When Al at the Zr position in triclinic ZrCaGeO$_5$ in P-1 (site 1a at 0 0 0, in the growth that favours it most) is calculated with r2SCAN with HSE06 band edges (remark: further charges may be stable), the midgap formation energy is 0.84 eV. We ran r2SCAN with HSE06 band edges on Nb at the Hf position in α-NaFeO2-type HfSrN$_2$ (in the growth that favours it most) (remark: further charges may be stable) and found that its midgap formation energy is -0.17 eV. When monoclinic MgCu$_2$SiSe$_3$S in Cm is calculated with GW (G0W0 from r2SCAN), the calculated smallest valence-to-conduction band separation at the same k-point is 2.37 eV, the calculated band gap with SOC is 2.35 eV and the calculated lowest direct energy gap with spin–orbit effects is 2.35 eV. When interstitial Li in rock-salt barium oxide (in the growth that favours it most) is calculated with r2SCAN with HSE06 band edges, the midgap formation energy is -0.06 eV.